(001)-oriented fcc Cu surface, d_slab = 10.7 Å / EAM (force field) / γ_surf 1.3 J m-2; vs lab value: Cu (Fm-3m): mean surface energy = 1.7 J/m² (solid-vapor)
(001)-oriented monoclinic HfO₄Ti surface (P2₁), d_slab = 5.0 Å / SevenNet-0 (machine-learned potential) / γ_surf 2.2 J m-2
(110)-oriented monoclinic Au₅Li₂ surface (C2/m), d_slab = 8.0 Å / PBE+rVV10L (remark: doubtful: it includes the strain energy of another functional's geometry) / γ_surf 1.2 J m-2
(100)-oriented β-Ga₂O₃ surface, d_slab = 17.9 Å / PBE+D3(BJ) (remark: doubtful: it includes the strain energy of another functional's geometry) / γ_surf 0.8 J m-2
lithium niobite (LiNbO₂), (112̄0) face, d_slab = 4.3 Å / GGA-PBEsol / γ_surf 2.4 J m-2
CaAl2Si2 (P-3m1), (11-20) surface, 4.2 Å film / r²SCAN (remark: doubtful: it includes the strain energy of another functional's geometry) / γ_surf 0.9 J m-2
(112̄0)-oriented rhombohedral Al₂In₃P₅ surface (R3m), d_slab = 6.1 Å / GGA-PBEsol (remark: doubtful: it includes the strain energy of another functional's geometry) / γ_surf 0.8 J m-2
(010)-oriented orthorhombic HfN₃Zr₂ surface (Immm), d_slab = 6.8 Å / SevenNet-l3i5 (machine-learned potential) / γ_surf 1.3 J m-2
(110)-oriented β-Sn surface, d_slab = 10.5 Å / GGA-PBEsol (remark: doubtful: it includes the strain energy of another functional's geometry) / γ_surf 0.6 J m-2; vs lab value: Sn (I41/amd): mean surface energy = 0.685 J/m² (in Sn vapour, wire stretching)
(010)-oriented orthorhombic CdO₂Zn surface (Pmc2₁), d_slab = 12.1 Å / DFT-LDA / γ_surf 1.1 J m-2
(101)-oriented L10 FeNi surface, d_slab = 10.3 Å / GGA-PBE / γ_surf 2.1 J m-2
(110)-oriented tetragonal As₂Ir₂La surface (P4/nmm), d_slab = 8.7 Å / PW91 (remark: doubtful: it includes the strain energy of another functional's geometry) / γ_surf 0.9 J m-2